Computed values

compound  space group  system  theory  remark  result
monoclinic HfO2  P2_1/c  V_O, ground-state configuration in each charge state  DD-r2SCAN  not checked against measurements  lowest principal value of the elastic dipole (positive if it expands the crystal) (charge +2, Fermi level at the valence band top) -6.0 eV; middle principal value of the elastic dipole (positive if it expands the crystal) (charge +2, Fermi level at the valence band top) 1.9 eV; highest principal value of the elastic dipole (positive if it expands the crystal) (charge +2, Fermi level at the valence band top) 5.2 eV
4H-SiC  P63mc  B on C's site next to O on C's site, in its lowest form at each charge  HSE06  not checked against measurements  lowest principal value of the elastic dipole (positive if it expands the crystal) (charge 0) 2.4 eV; middle principal value of the elastic dipole (positive if it expands the crystal) (charge 0) 5.1 eV; highest principal value of the elastic dipole (positive if it expands the crystal) (charge 0) 19.9 eV